DFT results

Calculations on substitutional cobalt on the ruthenium site (Co$_\text{Ru}$) in tetragonal ScRuAl$_5$ (space group No. 123) (1 out of 4) with DFT-r2SCAN (remark: doubtful) yield an energy of substitution of 0.53 eV.
With DFT-r2SCAN, we obtain for substitutional silver on the indium site (Ag$_\text{In}$) in cubic ZnIn$_2$ (space group No. 225) (1 out of 16) an energy of substitution of 0.21 eV.
With DFT-r2SCAN, we obtain for Y substituting for Nb in ilmenite-type LiNbO3 (space group R-3) (1 in 8) an energy of substitution of 3.04 eV.
Calculations on substitutional niobium on the tin site (Nb$_\text{Sn}$) (site 2 of 3) in monoclinic HfSn$_3$S$_8$ (space group No. 6) (1 out of 6) with rVV10 yield an energy of substitution of -2.06 eV.
Calculations on substitutional lead on the germanium site (Pb$_\text{Ge}$) in Hg2CuTi-type Mn$_2$CoGe (1 out of 8) with MACE-MPA-0 (machine-learned potential) yield an energy of substitution of 2.55 eV.
With vdW-DF3-opt1, we obtain for substitutional gallium on the platinum site (Ga$_\text{Pt}$) in orthorhombic Y$_4$PtAl$_3$ (space group No. 25) (1 out of 4) an energy of substitution of 1.27 eV.
With PET-OMat-S (machine-learned potential), we obtain for substitutional molybdenum on the titanium site (Mo$_\text{Ti}$) (14-fold site) in orthorhombic Ti$_3$SiC (space group No. 63) (1 out of 18) an energy of substitution of 0.54 eV.
With OFR2, we obtain for Ir substituting for Ru in Nb6MoRu (space group I4/mmm) (1 in 4) (remark: doubtful: it includes the strain energy of another functional's geometry) an energy of substitution of -0.59 eV.
Calculations on substitutional aluminum on the boron site (Al$_\text{B}$) in CrB-type niobium monoboride (space group No. 63) (1 out of 14) with DFT-PBEsol yield an energy of substitution of 2.77 eV.
Calculations on substitutional cadmium on the yttrium site (Cd$_\text{Y}$) in orthorhombic perovskite YGaO$_3$ (1 out of 8) with PET-OMat-S (machine-learned potential) yield an energy of substitution of 7.03 eV.
With PET-OMat-S+D3(BJ) (machine-learned potential), we obtain for As substituting for Se (site 4 of 5) in HfSn4Se10 (space group C2/m) (1 in 20) an energy of substitution of 1.33 eV.
Calculations on substitutional selenium on the oxygen site (Se$_\text{O}$) (5-fold site) in orthorhombic cadmium orthostannate (1 out of 16) with DFT-HSE06 (remark: doubtful: it includes the strain energy of another functional's geometry) yield an energy of substitution of 2.89 eV.